DFT results

tetragonal silver gallium iodide AgGaI$_{4}$ (I$\bar{4}$)
functional: MACE-MPA-0 (machine-learned potential)
volume per atom: 45 A^3/atom

orthorhombic VPd intermetallic (Pmma)
functional: HSE06
lowest q = 0 optical phonon frequency ν$_{opt}$ (minus sign if imaginary): -224.2 cm^-1

V2TiMoS8 (Pmm2)
functional: r2SCAN+D3(BJ)
unit cell dimension a: 3.202 angstrom
unit-cell edge length b: 11.96 angstrom
length of lattice vector c: 5.580 angstrom
theoretical density: 3.902 g/cm3
mean NN distance: 2.366 angstrom

orthorhombic Si$_{2}$GeSn (Pmm2)
functional: LDA
volume per atom: 23 A^3/atom

tetragonal Ni$_{2}$PdSn intermetallic (P4/mmm)
functional: PET-OMAD-S (machine-learned potential)
Debye temperature from elastic constants: 365.6 K

orthorhombic molybdenum cobalt boride Mo$_{2}$CoB$_{2}$ (Immm), -0.5% biaxial strain in the (001) plane
functional: r²SCAN
lowest q = 0 optical phonon frequency ν$_{opt}$ (minus sign if imaginary): 222.9 cm^-1

monoclinic Bi$_{3}$SbS$_{4}$F$_{4}$ (Pm)
functional: r2SCAN+D3(BJ)
mean nearest-neighbour (NN) distance of bismuth for a coordination number of 6: 2.613 angstrom
mean nearest-neighbour (NN) distance of antimony for a coordination number of 6: 2.600 angstrom

InAsS4 (I-4)
functional: DD-RSH-CAM
calculated minimum direct band gap: 3.983 eV

AlSc3O6 (R3)
functional: r²SCAN
remark: without LO-TO splitting
highest optical phonon frequency at Γ: 676 cm^-1

Sc4Co (I4/m)
functional: HSE06
density of states within about 0.2 eV of the Fermi energy: 0.812 states/eV per atom
C11: 99.64 GPa
C12: 56.85 GPa
C13: 48.72 GPa
C33: 115.0 GPa
C44: 43.06 GPa

cubic YRu intermetallic (Pm$\bar{3}$m)
functional: PET-OMAD-S (machine-learned potential)
G$_{VRH}$: 37.87 GPa
Young's modulus (Voigt–Reuss–Hill average): 102.0 GPa
C11: 177.0 GPa
C12: 78.23 GPa
C44: 31.67 GPa
Poisson's ratio (Voigt–Reuss–Hill average): 0.347

ZnTe (F-43m), +1.2% uniaxial strain along [110]
functional: r²SCAN
theoretical density: 5.584 g/cm3
mean NN distance: 2.648 angstrom
shortest Te–neighbor distance in the first coordination shell: 2.648 angstrom
longest Te–X distance (X = first-shell neighbor): 2.655 angstrom
average strain perpendicular to the loading direction: -0.335 %
expt.: unstrained ZnTe (F-43m): density 5.64 g/cm³ (300 K)

trigonal nickel cobalt germanide Ni$_{3}$Co$_{4}$Ge$_{2}$ (P$\bar{3}$m1)
functional: PET-OMat-S (machine-learned potential)
C44: 44.44 GPa
Poisson's ratio (Voigt–Reuss–Hill average): 0.389
speed of sound (longitudinal, polycrystalline): 5.174 km/s
transverse sound velocity v$_{t}$ of the polycrystalline aggregate: 2.204 km/s
Debye temperature from elastic constants: 329.8 K

W5Pt (Cmmm)
functional: PBEsol
formation enthalpy: 0.1 eV per atom

trigonal sodium lead iridium hydride NaPbIrH$_{6}$ (P3m1)
functional: PET-MAD-S 1.6 (machine-learned potential)
formation enthalpy: -0.1 eV per atom

Ag2HgSnS2Se2 (Fmm2), +2.4% biaxial strain in the (001) plane
functional: PET-OMAD-S (machine-learned potential)
strain energy: 3.453 meV atom⁻¹
⟨σ$_{∥}$⟩ (tension positive): 0.907 GPa